With DFT-LDA, we obtain for Ba<sub>4</sub>Co [Fdd2, no. 43] a DOS near E<sub>F</sub> (about ±0.2 eV) of 0.892 states/eV per atom.
With r2SCAN+SOC, we obtain for CsFe<sub>2</sub>P<sub>2</sub> [I4/mmm, no. 139] (fixed CsFe<sub>2</sub>As<sub>2</sub> cell) a DOS near E<sub>F</sub> (about ±0.2 eV) of 0.803 states/eV per atom and a largest absolute orbital contribution to an atom's magnetic moment of 0.011 Bohr magnetons.
With TPSS, we obtain for AlBaO<sub>3</sub> [Pm-3m, no. 221] (fixed BaInO<sub>3</sub> cell) a DOS near E<sub>F</sub> (about ±0.2 eV) of 1.126 states/eV per atom.
Calculations on FeO<sub>6</sub>Sr<sub>2</sub>Ta [P4/mmm, no. 123] with WC yield a DOS near E<sub>F</sub> (about ±0.2 eV) of 0.262 states/eV per atom, a DOS spin polarization near E<sub>F</sub> of -46.55 % and a largest atomic spin magnetic moment of 3.217 Bohr magnetons.
Calculations on Ca3PtCu [P21/m] with r2SCAN meta-GGA yield a DOS near E<sub>F</sub> (about ±0.2 eV) of 0.412 states/eV per atom.
Calculations on PtPdHgIn [Pmmm] with DFT (PBEsol) yield a DOS near E<sub>F</sub> (about ±0.2 eV) of 0.440 states/eV per atom and a mean magnitude of the group velocity on the Fermi surface of 6.602 10⁵ m/s.
Calculations on Al<sub>5</sub>Pt<sub>2</sub>Ti [I4/mmm, no. 139] with BEEF-vdW yield a DOS near E<sub>F</sub> (about ±0.2 eV) of 0.314 states/eV per atom.
With MS0, we obtain for V7Mo2 [C2/m] (at 2 GPa) a DOS near E<sub>F</sub> (about ±0.2 eV) of 1.365 states/eV per atom.
With DFT-LDA, we obtain for Hf<sub>2</sub>Mo<sub>3</sub> [R-3m, no. 166] a DOS near E<sub>F</sub> (about ±0.2 eV) of 0.834 states/eV per atom.
With HSE06 hybrid DFT, we obtain for CoMo<sub>2</sub> [I4/mcm, no. 140] (-2.25% [110] uniaxial strain) a DOS near E<sub>F</sub> (about ±0.2 eV) of 0.728 states/eV per atom.
Calculations on Os<sub>2</sub>Y [Fd-3m, no. 227] with PBEsol+U yield a DOS near E<sub>F</sub> (about ±0.2 eV) of 1.022 states/eV per atom.
Calculations on BaGdS<sub>2</sub> [R-3m, no. 166] with DFT (PBEsol) yield a DOS near E<sub>F</sub> (about ±0.2 eV) of 0.814 states/eV per atom, a mean magnitude of the group velocity on the Fermi surface of 2.779 10⁵ m/s, a DOS spin polarization near E<sub>F</sub> of -59.67 % and a largest atomic spin magnetic moment of 6.711 Bohr magnetons.
With HISS+SOC, we obtain for ordered Sc<sub>3</sub>Te<sub>0.5</sub>Se<sub>0.5</sub> [Amm2, no. 38] (+2% (001) biaxial strain) (remark: doubtful: the average over energy may be far from the value at the Fermi level itself, and can even change the other way) a DOS near E<sub>F</sub> (about ±0.2 eV) of 0.830 states/eV per atom.
With DFT-LDA, we obtain for AgCoCuW [F-43m, no. 216] (remark: doubtful) a DOS near E<sub>F</sub> (about ±0.2 eV) of 1.057 states/eV per atom and a largest atomic spin magnetic moment of 0.480 Bohr magnetons.
Calculations on AsMnPSn [I2<sub>1</sub>2<sub>1</sub>2<sub>1</sub>, no. 24] with DFT (PBEsol) (remark: not the ground state) yield a DOS near E<sub>F</sub> (about ±0.2 eV) of 0.494 states/eV per atom, a DOS spin polarization near E<sub>F</sub> of -40.59 % and a largest atomic spin magnetic moment of 2.882 Bohr magnetons.
Calculations on Au<sub>2</sub>Pb<sub>3</sub> [P6<sub>3</sub>/mmc, no. 194] (+1% biaxial (0001) strain at constant perpendicular cell length) with HSE06 hybrid DFT yield a DOS near E<sub>F</sub> (about ±0.2 eV) of 0.451 states/eV per atom, a ΔE vs. the undeformed cell of 2.167 meV per atom and an avg. in-plane stress (+ = tension) of 1.228 GPa.